Simulation summary

- In<sub>2</sub>AlP<sub>2</sub>As (P3m1, no. 156): PET-MAD-S 1.6 (machine-learned potential) (remark: without LO-TO splitting) highest zone-center phonon 384 cm-1
- Ge3C (Cm): PET-OMat-S (machine-learned potential) (remark: without LO-TO splitting) highest zone-center phonon 846 cm-1
- ordered PbSe<sub>0.5</sub>Te<sub>0.5</sub> (R-3m, no. 166), +2% biaxial strain in (0001), no Poisson relaxation: GFN1-xTB (tight binding) (remark: without LO-TO splitting) highest zone-center phonon 160 cm-1
- InSb3Se2Te4 (Cm): MACE-MPA-0+D3(BJ) (machine-learned potential) (remark: without LO-TO splitting) highest zone-center phonon 181 cm-1